We ran HSE06 ΔSCF on r2SCAN+rVV10 geometries on a surface Zn atom (bonded to 4 O; 1.2 Å below the adsorbate-free surface's top heavy atom; one of 3 alike) beside the adsorbed product of the step O-H* + GaEt3 → O-GaEt2* + C2H6 on hydroxylated (0001) slab of wurtzite ZnO (bridging OH: 5.6 nm⁻²) (0.92 nm⁻² coverage) (remark: its lab check passed, but had no case like this; the slab has an unscreened polarization field; the slab's own field lowers the top's lines by roughly 0.2 eV against the substrate's; its calibration, in a metal, may not carry over; the product may have lower forms) and found that its zinc 2p3/2 ionisation energy referred to the adsorbate-free surface's vacuum level after calibration against a single measured line is 1024.72 eV. When the band of the O-H stretch of OH bonded to Hf and Si (one mode per cell) at the reacting site after the step Hf-O-H* + SiCl4 → Hf-O-SiCl3* + HCl (earlier: HfCl4 binds at O-H and loses Cl as HCl, then H2O replaces the grafted group's Cl with OH, releasing HCl (three times)) on hydroxylated α-cristobalite SiO2(101) (single silanols, 4.9 OH/nm²) (cell area 1.6 nm²) is calculated with PBEsol (remark: not checked against measurements; a dipole slope is far from the other methods'; the product may have lower forms; rough, from few k-points), the absolute IR intensity A per cell (E ∥ surface, both directions summed) is 160 km/mol.